Task: estimate the PBE result for In2GaAlO6 (space group Cm) (+0.8% uniaxial deformation along [010]).
Answer: largest O–ligand distance in the first coordination shell 2.214 Å and mean transverse normal strain -0.220 %

Task: estimate the PBEsol result for In2TiMoO6 (space group P4/mmm).
Answer: computed band-gap energy 0.00 eV

Q: What does WC give for AlSn (space group P-6m2) (-4.5% uniaxial deformation along [0001])?
A: The average DOS within approximately ±0.2 eV of the Fermi level is 0.394 states/eV per atom.

Task: estimate the PBEsol result for In (space group R-3m) (remark: doubtful).
Answer: average DOS within approximately ±0.4 eV of the Fermi level 0.453 states/eV per atom and highest zone-center phonon frequency of the computed cell 142.4 cm^-1

Q: What does PBEsol give for NiPt (space group R-3m)?
A: The density is 16.18 g/cm^3, the mean nearest-neighbor separation is 2.605 Å, the unit-cell edge length a is 2.678 Å, the cell length c is 12.58 Å and the avg. NN distance at the Pt site (12 neighbors) is 2.642 Å.

Task: estimate the r2SCAN+rVV10 result for NbMoSe4 (space group P-6m2) (-3.6% biaxial strain in the (0001) plane, other dimensions held).
Answer: average DOS within approximately ±0.2 eV of the Fermi level 0.469 states/eV per atom

Task: estimate the PBE result for Al4P3As (space group Cm) (remark: doubtful).
Answer: average electron effective mass 0.33 m0

Task: estimate the HSE06 result for SnPtS2Se2 (space group Imm2).
Answer: computed minimum direct energy gap 1.361 eV

Task: estimate the PBE result for VZrTiN3 (space group P3m1).
Answer: computed band-gap energy 0.00 eV

Task: estimate the r2SCAN result for RuNiPtAl2 (space group I4mm) (remark: doubtful: it includes the strain energy of another functional's geometry).
Answer: heat of formation -0.34 eV per atom

Task: estimate the MACE-MPA-0 (machine-learned potential) result for TaSbO5 (space group Pm) (remark: doubtful).
Answer: volume per atom 14.2 Å^3/atom

Task: estimate the optB86b-vdW result for VAs2 (space group P6_222).
Answer: average DOS within approximately ±0.2 eV of the Fermi level 0.754 states/eV per atom